Simulation summary

When LiAsSe2 [Cc] is calculated with DFT (r2SCAN), the formation energy is -0.64 eV per atom. When LaRh6Ge3Si [P-6m2] is calculated with DFT (r2SCAN), the shear modulus is 89 GPa and the Young's modulus is 231 GPa. We ran BEEF-vdW, on RPBE's structures on a (0001)-oriented HfTaBe4 surface [No. 191] and found that its adsorption energy of H by BEEF-vdW is -1.13 eV. We ran DFT (r2SCAN) on thenardite-type cadmium orthosilicate (without spin polarization) and found that its density is 6.01 g/cm³ and its cohesive energy is 4.67 eV/atom.